First-principles data

GaRh<sub>2</sub>V (space group I4/mmm, No. 139) by DFT (r2SCAN) -> formation energy -0.62 eV per atom
Pd<sub>3</sub>NbGe<sub>2</sub> (space group P6<sub>3</sub>/mmc, No. 194) by MS2 (remark: doubtful: it includes the strain energy of another functional's geometry) -> formation energy -0.42 eV per atom
CaBe2Ge2-type UCo₂P₂ by MACE-MPA-0 (machine-learned potential) -> formation energy -0.83 eV per atom
Sc<sub>2</sub>Ca<sub>3</sub>O<sub>6</sub> (space group I4/mmm, No. 139) by MACE-MPA-0 (machine-learned potential) -> formation energy -3.22 eV per atom